* antiperovskite InLa3N (Pm-3m), at the r2SCAN equilibrium geometry: HSE06 + Boltzmann transport with a constant mean free path (remark: the same calculation in r2SCAN missed its lab check; without dispersion, so weakly bound layers or chains may lie too far apart) apparent carrier density from the size of the mean Hall coefficient at 295 K 1.14 ×10²² cm⁻³, Hall mobility at 295 K per nm of mean free path 2.08 cm²/(V s)
* Pd3Ca2Ge (R-3m), at the r2SCAN equilibrium geometry: HSE06 + Boltzmann transport with a constant mean free path (remark: the same calculation in r2SCAN missed its lab check) apparent carrier density from the size of the mean Hall coefficient at 295 K 12.5 ×10²² cm⁻³, Hall mobility at 295 K per nm of mean free path 0.189 cm²/(V s)
* Ga4Ti2Zr (I4/mmm), at the r2SCAN equilibrium geometry: PBEsol + Boltzmann transport with a constant mean free path (remark: the same calculation in r2SCAN missed its lab check; so anisotropic that a polycrystal's value can lie far from the mean) apparent carrier density from the size of the mean Hall coefficient at 295 K 2.45 ×10²² cm⁻³, Hall mobility at 295 K per nm of mean free path 1.93 cm²/(V s)
* BaGaGe (P63/mmc), r2SCAN structure: LAK + Boltzmann transport with a constant mean free path (remark: the same calculation in r2SCAN missed its lab check) apparent carrier density from the size of the mean Hall coefficient at 295 K 2.22 ×10²² cm⁻³, Hall mobility at 295 K per nm of mean free path 1.06 cm²/(V s)
* TaNiB (Cmcm), r2SCAN structure, axes c < a < b: HSE06 + Boltzmann transport with a constant mean free path (remark: the same calculation in r2SCAN missed its lab check; so anisotropic that a polycrystal's value can lie far from the mean) apparent carrier density from the size of the mean Hall coefficient at 295 K 2.16 ×10²² cm⁻³, Hall mobility at 295 K per nm of mean free path 1.53 cm²/(V s)
* RuHfP (P-62m), at the r2SCAN equilibrium geometry: PBEsol + Boltzmann transport with a constant mean free path (remark: the same calculation in r2SCAN missed its lab check; so anisotropic that a polycrystal's value can lie far from the mean) apparent carrier density from the size of the mean Hall coefficient at 295 K 0.788 ×10²² cm⁻³, Hall mobility at 295 K per nm of mean free path 5.03 cm²/(V s)
* InPdSr (Pnma), r2SCAN-relaxed structure, b < a < c: r2SCAN with spin–orbit coupling + Boltzmann transport with a constant mean free path (remark: the same calculation in r2SCAN missed its lab check; so anisotropic that a polycrystal's value can lie far from the mean) apparent carrier density from the size of the mean Hall coefficient at 295 K 9.91 ×10²² cm⁻³, Hall mobility at 295 K per nm of mean free path 0.322 cm²/(V s)
* bcc Li, at the r2SCAN equilibrium geometry: LAK + Boltzmann transport with a constant mean free path (remark: the same calculation in r2SCAN missed its lab check) apparent carrier density from the size of the mean Hall coefficient at 295 K 4.76 ×10²² cm⁻³, Hall mobility at 295 K per nm of mean free path 1.36 cm²/(V s)
* CdAu3 (Pm-3m), at the r2SCAN equilibrium geometry: PBEsol + Boltzmann transport with a constant mean free path (remark: the same calculation in r2SCAN missed its lab check) apparent carrier density from the size of the mean Hall coefficient at 295 K 8.24 ×10²² cm⁻³, Hall mobility at 295 K per nm of mean free path 0.845 cm²/(V s)
* LaRu4B4 (P42/n), r2SCAN structure: LAK + Boltzmann transport with a constant mean free path (remark: the same calculation in r2SCAN missed its lab check) apparent carrier density from the size of the mean Hall coefficient at 295 K 1.25 ×10²² cm⁻³, Hall mobility at 295 K per nm of mean free path 2.72 cm²/(V s)
* Ga2Zr (Cmmm), r²SCAN geometry, a < c < b setting: PBEsol + Boltzmann transport with a constant mean free path (remark: the same calculation in r2SCAN missed its lab check) apparent carrier density from the size of the mean Hall coefficient at 295 K 1.58 ×10²² cm⁻³, Hall mobility at 295 K per nm of mean free path 2.16 cm²/(V s)
* PbAu2P2 (Cmcm), r²SCAN geometry, a < c < b setting: r2SCAN with spin–orbit coupling + Boltzmann transport with a constant mean free path (remark: the same calculation in r2SCAN missed its lab check) apparent carrier density from the size of the mean Hall coefficient at 295 K 6.03 ×10²² cm⁻³, Hall mobility at 295 K per nm of mean free path 0.555 cm²/(V s)
* CuZr4P (P4/mcc), at the r2SCAN equilibrium geometry: r2SCAN with spin–orbit coupling + Boltzmann transport with a constant mean free path (remark: the same calculation in r2SCAN missed its lab check) apparent carrier density from the size of the mean Hall coefficient at 295 K 4.31 ×10²² cm⁻³, Hall mobility at 295 K per nm of mean free path 0.820 cm²/(V s)
* PdNa2H2 (I4/mmm), at the r2SCAN equilibrium geometry: r2SCAN with spin–orbit coupling + Boltzmann transport with a constant mean free path (remark: the same calculation in r2SCAN missed its lab check; so anisotropic that a polycrystal's value can lie far from the mean) apparent carrier density from the size of the mean Hall coefficient at 295 K 0.0751 ×10²² cm⁻³, Hall mobility at 295 K per nm of mean free path 10.2 cm²/(V s)
* Al3Cu2 (P-3m1), at the r2SCAN equilibrium geometry: r2SCAN + Boltzmann transport with a constant mean free path (remark: this method missed its lab check) apparent carrier density from the size of the mean Hall coefficient at 295 K 2.27 ×10²² cm⁻³, Hall mobility at 295 K per nm of mean free path 1.97 cm²/(V s)
* ZnPtSc (Cmcm), r²SCAN geometry, a < c < b setting: r2SCAN with spin–orbit coupling + Boltzmann transport with a constant mean free path (remark: the same calculation in r2SCAN missed its lab check) apparent carrier density from the size of the mean Hall coefficient at 295 K 6.58 ×10²² cm⁻³, Hall mobility at 295 K per nm of mean free path 0.647 cm²/(V s)
* PtLuSi (Pnma), r2SCAN-relaxed structure, b < a < c: PBEsol + Boltzmann transport with a constant mean free path (remark: the same calculation in r2SCAN missed its lab check; so anisotropic that a polycrystal's value can lie far from the mean) apparent carrier density from the size of the mean Hall coefficient at 295 K 2.69 ×10²² cm⁻³, Hall mobility at 295 K per nm of mean free path 1.41 cm²/(V s)
* D1a Ni4W, at the r2SCAN equilibrium geometry: LAK + Boltzmann transport with a constant mean free path (remark: the same calculation in r2SCAN missed its lab check) apparent carrier density from the size of the mean Hall coefficient at 295 K 5.46 ×10²² cm⁻³, Hall mobility at 295 K per nm of mean free path 0.923 cm²/(V s)
* Rh2CsAs2 (I4/mmm), at the r2SCAN equilibrium geometry: HSE06 + Boltzmann transport with a constant mean free path (remark: the same calculation in r2SCAN missed its lab check; so anisotropic that a polycrystal's value can lie far from the mean) apparent carrier density from the size of the mean Hall coefficient at 295 K 0.685 ×10²² cm⁻³, Hall mobility at 295 K per nm of mean free path 3.17 cm²/(V s)
* PtCaSi (P2_1/c), r2SCAN-relaxed structure, b < a < c: r2SCAN + Boltzmann transport with a constant mean free path (remark: this method missed its lab check; the bands' parts of the mean Hall coefficient nearly cancel, so unequal scattering could change even its sign) apparent carrier density from the size of the mean Hall coefficient at 295 K 2.22 ×10²² cm⁻³, Hall mobility at 295 K per nm of mean free path 0.766 cm²/(V s)
* In3Te4 (R-3m), at the r2SCAN equilibrium geometry: LAK + Boltzmann transport with a constant mean free path (remark: the same calculation in r2SCAN missed its lab check; without dispersion, so weakly bound layers or chains may lie too far apart; so anisotropic that a polycrystal's value can lie far from the mean) apparent carrier density from the size of the mean Hall coefficient at 295 K 0.234 ×10²² cm⁻³, Hall mobility at 295 K per nm of mean free path 6.14 cm²/(V s)
* Al2YSi2 (P-3m1), at the r2SCAN equilibrium geometry: HSE06 + Boltzmann transport with a constant mean free path (remark: the same calculation in r2SCAN missed its lab check; so anisotropic that a polycrystal's value can lie far from the mean) apparent carrier density from the size of the mean Hall coefficient at 295 K 0.980 ×10²² cm⁻³, Hall mobility at 295 K per nm of mean free path 3.59 cm²/(V s)
* Al3Zr5C (P6_3/mcm), at the r2SCAN equilibrium geometry: PBEsol + Boltzmann transport with a constant mean free path (remark: the same calculation in r2SCAN missed its lab check; so anisotropic that a polycrystal's value can lie far from the mean) apparent carrier density from the size of the mean Hall coefficient at 295 K 3.29 ×10²² cm⁻³, Hall mobility at 295 K per nm of mean free path 1.20 cm²/(V s)
* Sn2AuLi2 (I4_1/amd), at the r2SCAN equilibrium geometry: r2SCAN + Boltzmann transport with a constant mean free path (remark: this method missed its lab check) apparent carrier density from the size of the mean Hall coefficient at 295 K 1.03 ×10²² cm⁻³, Hall mobility at 295 K per nm of mean free path 3.21 cm²/(V s)